- PbCd2ZnSe4 (Cm, monoclinic), (010) face, d_slab = 8.5 Å: HSE06 theoretical band gap 2.16 eV
- Sc3AsTe2 (C2/c, monoclinic): PET-OMAD-S (machine-learned potential) lowest optical phonon at the zone centre (negative if imaginary) 66.20 cm⁻¹
- ZrPt4S5Se5 (Cm, monoclinic), atomically thin sheet, 1-layer: rVV10 mean electron mass 0.56 electron masses
- Ti4VO8 (C2/m, monoclinic), neutral O vacancy (next to 2 Ti and 1 V), 26-atom simulation cell: PBEsol density of states within about 0.4 eV of the Fermi level 0.459 states/eV per atom, spin polarisation near the Fermi level 10.90 %, net spin moment of the cell 3.552 μB, largest spin moment on one atom 1.204 μB
- Ga7P4As2Sb (R3m, rhombohedral), substitutional Si on the Ga site (site 3 of 7), 1 in every 21 substituted: r²SCAN (remark: doubtful) substitution energy 1.78 eV
- Ca2Zn4AlGe3 (P-4m2, tetragonal): LDA density of states within about 0.4 eV of the Fermi level 0.203 states/eV per atom
- Ti6TaCo5 (Immm, orthorhombic), neutral Co vacancy (site 1 of 3), 24-atom simulation cell: r²SCAN density of states within about 0.4 eV of the Fermi level 0.741 states/eV per atom, spin polarisation near the Fermi level 19.85 %, net spin moment of the cell 3.755 μB, largest spin moment on one atom 1.148 μB
- Pd8Au2Te (C2/m, monoclinic), (100) face, d_slab = 13.7 Å: r²SCAN density of states within about 0.2 eV of the Fermi level 0.749 states/eV per atom
- Ta5Cu4Ge4 (I4/m, tetragonal), (101) face, d_slab = 6.9 Å: PET-OMat-S (machine-learned potential) surface energy 1.89 J/m²
- Nb4Mo5 (P-3m1, trigonal), neutral Mo vacancy (next to 1 Mo and 7 Nb), Nb-rich limit, 36-atom supercell: WC (remark: doubtful: it includes the strain energy of another functional's geometry) defect formation energy 3.18 eV
- Pd2CuSn (P4/mmm, tetragonal): HISS density of states within about 0.4 eV of the Fermi level 0.337 states/eV per atom
- RbNaMg2Bi2 (P4mm): r²SCAN volume 33.9 Å³ per atom
- PdCu2Se4 (Imma, orthorhombic), neutral Pd vacancy, 28-atom simulation cell, with respect to the elemental phases: r²SCAN defect formation energy 2.38 eV
- MgYAu2 (P63/mmc, hexagonal), substitutional Ag on the Mg site, 1 in every 8 substituted: MACE-MPA-0 (machine-learned potential) substitution energy 0.61 eV
- ScTi2N3 (Immm), (010) surface, 4.3 Å film: r²SCAN work function 2.16 eV
- Hf2CN4 (P-3m1, trigonal), (10-11) face, d_slab = 14.2 Å: r2SCAN+D3(BJ)-ATM electron affinity 2.74 eV
- Sr4RhPt (C2/c, monoclinic): SevenNet-l3i5 (machine-learned potential) shear modulus (Hill average) 10.64 GPa, Young's modulus (Hill average) 28.15 GPa, Poisson's ratio (Hill average) 0.324, longitudinal speed of sound in a polycrystal 2.759 km/s, transverse speed of sound in a polycrystal 1.409 km/s, elastic Debye temperature 145.8 K
- V3S2 (I4/mmm, tetragonal), atomically thin sheet, 1-layer: r2SCAN+D3(BJ) work function 4.37 eV
- Pd5Al3 (P63/mcm, hexagonal): PBEsol (remark: doubtful: the average over energy may be far from the value at the Fermi level itself, and can even change the other way) density of states within about 0.4 eV of the Fermi level 0.331 states/eV per atom
- RhZnSb (F-43m, cubic): optB88-vdW density of states within about 0.4 eV of the Fermi level 0.561 states/eV per atom
- Y3Pd12Ag (P4/mmm, tetragonal): HSE06 density of states within about 0.4 eV of the Fermi level 0.400 states/eV per atom
- Cu2GeSSe2 (Cmc21, orthorhombic), (100) face, d_slab = 11.5 Å: r²SCAN surface energy 0.21 J/m²
- Cd2SiGeO6 (R3): DD-r2SCANH theoretical band gap 4.68 eV
- Ti6NO2 (P-31m), neutral B interstitial, 27-atom cell: HSE06 density of states within about 0.4 eV of the Fermi level 0.351 states/eV per atom